DFT results

Formula; Space group; Case; measured; Method; Result
β-PbO; -; under uniaxial strain of +0.8% in the [001] direction; unstrained PbO (massicot (β), Pbcm): band gap 2.8 eV (approximate value); HSE06+D3; calculated electronic band gap 3.05 eV
CoSn₄; P4/nbm; -; -; HSE06; calculated electronic band gap 0.00 eV
ZrAg₂Ga; Fm-3m; -; -; PBEsol; "density of states within about 0.2 eV of the Fermi energy 0.332 states/eV per atom; average Fermi velocity 7.054 10⁵ m/s"
USn₃; P4/mmm; -; -; r2SCAN; total magnetic moment per atom 0.00 μ_B/atom
PtAgCuAl; Pmmm; -; -; LDA; "density of states within about 0.2 eV of the Fermi energy 0.367 states/eV per atom; average Fermi velocity 7.083 10⁵ m/s"
Ag2HgSiS4; Pmn21; -4.5% biaxial strain in the (001) plane; -; MACE-MPA-0 (machine-learned potential); "elastic strain energy 22.12 meV per atom; mean biaxial stress (tension positive) -3.224 GPa"
TaCo₆Cu; P4/mmm; under uniaxial strain of +3% in the [001] direction; -; PBEsol; average volume per atom 11.4 Å^3/atom
CoNi₁₂Au₃; P4/mmm; in the CoNi₁₂Cu₃ lattice; -; PBEsol; "isotropic aggregate VS 3.027 km s⁻¹; Debye temperature from elastic wave velocities 461.8 K"